Calculated properties

PBEsol ΔSCF on r2SCAN+rVV10 geometries predicts that a surface Ta atom (bonded to 5 N, and to Si of the adsorbate; 0.5 Å below the adsorbate-free surface's top heavy atom) beside reacted SiI4 (split into I2Si (on Ta) and 2 × I (on Ta)) on clean (100) facet of the cubic polymorph of TaN (distorted structure) (coverage 0.65 × 10¹⁴ cm⁻²) (remark: its lab check passed, but had no case like this; the thin slab distorts; the surface is metastable, as it has a lower form; the slab is probably too thin, so it may be 0.4 eV off; other products may be lower) has a Ta 4f7/2 CLS relative to the substrate component of -0.49 eV.

PBEsol ΔSCF on r2SCAN+rVV10 geometries predicts that a Ta atom (in Cl4Ta; bonded to 4 Cl, and to 2 O of the surface) of reacted TaCl5 (split into Cl4Ta (on In and O) and Cl (on In)) on pristine bixbyite-type In2O3(111) (coverage 0.56 × 10¹⁴ cm⁻²) (remark: not checked against measurements; other products may be lower; less sure for a transition metal in a compound) has a Ta 4f7/2 CLS relative to Ta coordinated to 5 Cl in an isolated TaCl5 molecule of -2.37 eV.

RPBE ΔSCF on r2SCAN+rVV10 geometries gives a Ta atom (in C12H29N3Ta; bonded to 3 N, and to N of the surface) of the adsorbed product of the step Ta(NtBu)(NEt2)3 → Ta(NtBu)(NEt2)2* + NEt2* on bare (100) face of TiN (coverage 0.86 × 10¹⁴ cm⁻²) (remark: not checked against measurements; the product may have lower forms; less sure for a transition metal in a compound) a core-level Ta 4f7/2 binding-energy shift (relative to Ta bonded to 4 N in gaseous Ta(NtBu)(NEt2)3, after adding the adsorbate-free surface's work function) of -2.02 eV.

HSE06 ΔSCF on r2SCAN+rVV10 geometries gives a Ta atom (bonded to 5 F, and to 2 O of the surface) of intact adsorbed TaF5 on hydroxylated monoclinic HfO2(-111), with 2.3 terminal OH and 2.3 bridging OH per nm² (coverage 0.76 per nm²) (remark: not checked against measurements; partly dissociated, with a bond stretched by over 18%; a bond of the surface opens; less sure for a transition metal in a compound) a Ta 4f7/2 CLS relative to Ta coordinated to 5 F in an isolated TaF5 molecule of -3.18 eV.

RPBE ΔSCF on r2SCAN+rVV10 geometries predicts that a Ta atom (in Cl4Ta; bonded to 4 Cl, and to 3 Pt of the surface) of the adsorbed product of the step TaCl5 → TaCl4* + Cl* on bare Pt(111) slab (coverage 0.94 × 10¹⁴ cm⁻²) (remark: not checked against measurements; the program warned about the relaxation's electronic state; the product may have lower forms; less sure for a transition metal in a compound) has a XPS chemical shift of Ta 4f7/2 vs. Ta bonded to 5 Cl in TaCl5(g) (adsorbate-free surface work function added) of -3.29 eV.

PBEsol ΔSCF on r2SCAN+rVV10 geometries predicts that a Ta atom (bonded to 5 O, and to O of the surface) of intact adsorbed Ta(OMe)5 on α-cristobalite SiO2(101) with 4.9 single silanols per nm² (coverage 0.61 per nm²) (remark: not checked against measurements; less sure for a transition metal in a compound) has a core-level Ta 4f7/2 binding-energy shift (relative to Ta bonded to 5 O in gaseous Ta(OMe)5) of -0.08 eV.

PBEsol ΔSCF on r2SCAN+rVV10 geometries predicts that a Ta atom (in C6H19N3OTa; bonded to 3 N and O, and to 2 O of the surface) of the adsorbed product of the step O-Ta(NMe2)4* + H2O → O-Ta(NMe2)3(OH)* + HNMe2 (earlier: Ta(NMe2)5 binds at O-H and loses NMe2 as HNMe2) on hydroxylated hexagonal La2O3(0001) (10.0 OH/nm²) (coverage 0.83 × 10¹⁴ cm⁻²) (remark: not checked against measurements; one of several forms of this termination; the surface is metastable, as it has a lower form; the product may have lower forms; a little less sure, as it converged slowly; less sure for a transition metal in a compound) has a Ta 4f7/2 binding energy shift with respect to the Ta atom bonded to 5 N in Ta(NMe2)5 vapour of -0.94 eV.